First-principles data

Within HSE06, CaLa2CeN4 [C2/m] is found to have a calculated VBM–CBM gap of 1.6 eV.

Al1 B1 Sc3 (100) [Pm-3m, #221] was studied in r2SCAN, where its specific surface energy equals 1.2 J m-2.

Within r²SCAN+rVV10, Au1 Pt1 Sr2 [Fm-3m, #225] is found to have a magnetic moment per atom of 0.0 μB per atom.

K2ZnGeS4 [I-42m] (temperature: 300) was studied in HSE06, where its lattice thermal conductivity along the c axis at room temperature (BTE, HSE06) equals 4.00 W m⁻¹ K⁻¹.

Ac2Zr2TaNbO12 [P2] was studied in PBE0, of the electrons alone, at long wavelengths, where its double refraction equals 0.154 and its refraction index equals 1.955.

Ag3 Cr3 Fe2 Li4 O16 [R3m, #160] was studied in r²SCAN+U, where its enthalpy of formation equals -1.5 eV/atom.

B2 K3 Nb2 O12 Ta1 (110) [Cm, #8] was studied in r2SCAN, where its specific surface energy equals 1.1 J m-2.

S3 Ta1 Tl1 [Pnma, #62] was studied in r²SCAN+rVV10, where its enthalpy of formation equals -1.0 eV/atom.

Within r²SCAN+rVV10, Ga8 Ge15 Sr4 (12-32) [R3, #146] is found to have a specific surface energy of 0.9 J m-2.

Within the Boltzmann equation for a metal (r²SCAN, scaled by Ziman's formula, with PBEsol's spin-orbit correction), La2 O1 Sn1 [P4/nmm, #129] (spin-orbit: if heavy) is found to have a ρph(77 K) from Ziman's formula (r2SCAN, with any SOC correction) of 16.16 micro-ohm cm.

Co1 Ni1 Si2 Y1 [I-4m2, #119] was studied in PBEsol, where its theoretical density equals 6.05 g/cm3, its E_compound − E_competing phases equals 24 meV per atom and its total DOS at the Fermi energy equals 0.66 per eV per atom.

Fe2 La2 N1 Si2 [C2/m, #12] was studied in r²SCAN+DMFT at 600 K with a fixed double counting, where its resistivity change with the assumed scattering rate scaled by 0.1 equals 72 %.